Computed values

formula & case & functional & remark & thermodynamic threshold energy at 0 K [eV] \\
\hline
the gas-phase dissociative electron attachment e⁻ + MoO2(OMe) → MoO2 + OCH3⁻ & - & B2GP-PLYP-D3(BJ)//ωB97X-D3(BJ) & not checked against measurements & 3.04 \\
the gas-phase dissociative electron attachment e⁻ + SF3Br → SF2Br⁻ + F & - & ωB97M-V//ωB97X-D3(BJ) & not checked against measurements & 0.15 \\
the gas-phase dissociative electron attachment e⁻ + 1,3,5-C6H3F3 → C6H3F2⁻ (SMILES Fc1c[c]cc(F)c1) + F & parent molecule: 1,3,5-trifluorobenzene & CCSD(T)//ωB97X-D3(BJ) & not checked against measurements & 3.69 \\
appearance of F⁺ from gaseous HfF3(OH) under electron impact (co-products: HfF2(OH) + 2 e⁻) & - & B2GP-PLYP-D3(BJ)//ωB97X-D3(BJ) & not checked against measurements & 24.29 \\
gas-phase dissociative ionization e⁻ + OSiMe3 → SiMe3 + O⁺ + 2 e⁻ & parent molecule: trimethylsiloxyl radical & B2GP-PLYP-D3(BJ)//ωB97X-D3(BJ) & not checked against measurements & 18.50 \\
gas-phase dissociative ionization e⁻ + WMe → W⁺ + CH3 + 2 e⁻ & - & B2GP-PLYP-D3(BJ)//ωB97X-D3(BJ) & not checked against measurements & 10.27 \\
gas-phase reaction e + Mg(SH) → SH⁺ + Mg + 2e & - & CCSD(T)//ωB97X-D3(BJ) & not checked against measurements & 12.31 \\
gas-phase dissociative electron attachment e⁻ + SnHMe2 → SnHMe⁻ + CH3 & - & PBE0-D3(BJ)//ωB97X-D3(BJ) & not checked against measurements & 0.76 \\
appearance of Cl⁺ from gaseous IrCl2Br under electron impact (co-products: IrClBr + 2 e⁻) & - & ωB97M-V//ωB97X-D3(BJ) & not checked against measurements & 15.40 \\
gas-phase ion-pair formation e⁻ + AlMe3(OH2) → AlMe2(OH2)⁺ + CH3⁻ + e⁻ & - & CCSD(T)//ωB97X-D3(BJ) & not checked against measurements & 8.59 \\
the gas-phase dissociative electron attachment e⁻ + AcOMe → CH3CO + OCH3⁻ & parent molecule: methyl acetate & CCSD(T)//ωB97X-D3(BJ) & not checked against measurements & 2.73 \\
the gas-phase dissociative ionization e⁻ + MoCl3(NCMe) → MoCl3⁺ + MeCN + 2 e⁻ & NCMe: acetonitrile & B2GP-PLYP-D3(BJ)//ωB97X-D3(BJ) & not checked against measurements & 9.68 \\
gas-phase ion-pair formation e⁻ + AlMe(dmae) → Al(dmae)⁺ + CH3⁻ + e⁻ & dmae: 2-dimethylaminoethoxo & PBE0-D3(BJ)//ωB97X-D3(BJ) & not checked against measurements & 8.64 \\
gas-phase dissociative ionization e⁻ + Ge(tBu)Cl3 → Ge(tBu)Cl2 + Cl⁺ + 2 e⁻ & - & PBE0-D3(BJ)//ωB97X-D3(BJ) & not checked against measurements & 16.92 \\
electron-impact dissociative attachment of CHBr2 gas forming CBr2 and H⁻ & - & PBE0-D3(BJ)//ωB97X-D3(BJ) & not checked against measurements & 3.24 \\
the gas-phase ion-pair formation e⁻ + [InF3]2 → InF3⁺ + InF3⁻ + e⁻ & - & PBE0-D3(BJ)//ωB97X-D3(BJ) & not checked against measurements & 12.23 \\
gas-phase dissociative electron attachment e⁻ + SnMe(vinyl) → Sn(vinyl) + CH3⁻ & - & r2SCAN-D4//ωB97X-D3(BJ) & not checked against measurements & 2.31 \\
gas-phase dissociative electron attachment e⁻ + InMeBr2 → InMeBr + Br⁻ & - & CCSD(T)//ωB97X-D3(BJ) & not checked against measurements & 0.16 \\
gas-phase dissociative electron attachment e⁻ + 1,3-C4F6 → C2F3⁻ + C2F3 & parent molecule: hexafluoro-1,3-butadiene & PBE0-D3(BJ)//ωB97X-D3(BJ) & not checked against measurements & 3.20 \\
gas-phase dissociative electron attachment e⁻ + disilazane → SiH3NHSiH2⁻ + H & - & B2GP-PLYP-D3(BJ)//ωB97X-D3(BJ) & not checked against measurements & 2.53 \\
dissociative attachment process e + Si(O)H(OH) → H + SiO(OH)⁻ in the gas phase & - & ωB97M-V//ωB97X-D3(BJ) & not checked against measurements & 1.13 \\
dissociative electron capture by gaseous As(OH)3 to form the As(OH)2⁻ anion and neutral OH & - & PBE0-D3(BJ)//ωB97X-D3(BJ) & not checked against measurements & 3.08 \\
appearance of Cl⁺ from gaseous ZrF2Cl under electron impact (co-products: ZrF2 + 2 e⁻) & - & r2SCAN-D4//ωB97X-D3(BJ) & not checked against measurements; a ground state's spin is unsure & 18.41 \\
H⁻ + HfH3⁺ ion-pair channel of gas-phase HfH4 under electron impact & - & B2GP-PLYP-D3(BJ)//ωB97X-D3(BJ) & not checked against measurements & 10.12 \\